Simulation summary

At the r2SCAN+rVV10 level, CaGe3Te4(21-31) surface (space group R3m, #160) shows a surface energy of 0.4 J/m².

At the HSE06 with spin-orbit coupling where it matters, over all directions level, ordered TlI0.5Cl0.5 (space group I-4m2, #119) (carriers: electrons) shows a mean electron effective mass of 0.37 electron masses.

At the r2SCAN with the coupling to phonons level, Zr2Mo2C3 (space group C2/m, #12) (spin-orbit: if heavy) shows a Sommerfeld coefficient γ in r2SCAN, with any correction for spin-orbit coupling of 10.27 mJ/(mol K²).

According to DFT (r2SCAN), the (001) surface of BaSnGe (space group Pnma) has an ionization potential of 3.1 eV.

According to hybrid DFT (HSE06), ScMgNiIn (space group F-43m, #216) has a net magnetic moment of 0.0 μB per atom.

Experiment gives WO3 (monoclinic) a band gap of 2.6 eV (approximate value). According to r2SCAN+U, tungstic oxide (space group P6, #168) has a calculated band gap of 2.2 eV.

At the DFT (r2SCAN) level, Fe2CoPd (space group Fm-3m, #225) shows a largest atomic moment of 3.25 μB, a magnetisation of 1.96 T, a size of the spin polarisation at Fermi level of 79 % and a lead of parallel spins over the best other order of 145 meV per magnetic atom.

At the hybrid DFT (HSE06) level, LaBi3Ge3Se3S9 (space group Cc) shows a calculated least direct gap of 2.47 eV.

At the r2SCAN+rVV10 level, NaAgI2 (space group P4/mmm, #123) shows a formation energy of -0.8 eV per atom.

According to r2SCAN, with independent particles, Pd19Pt2Au6O30 (space group Cmmm, #65) has a film's extinction coefficient k at 193 nm of 1.55 and a film's refractive index n at 193 nm of 1.99.

At the DFT (r2SCAN) level, Sc6GeSe5 (space group C2/m, #12) shows a shear modulus of 51 GPa and a Young's modulus of 126 GPa.

According to r2SCAN+U, LaCr3O6 (space group C2/m, #12) has a largest atomic moment of 2.43 μB, a magnetisation of 0.00 T and a lead of parallel spins over the best other order of -41 meV per magnetic atom.